DFT results

- rhombohedral CsO<sub>3</sub>Cl in R3m, no. 160, (11-20) surface plane, 6.3 Å film: PBEsol IP 6.42 eV
- orthorhombic FeB<sub>4</sub>, (001) surface plane, 6.0 Å film: r2SCAN (remark: doubtful) WF 5.29 eV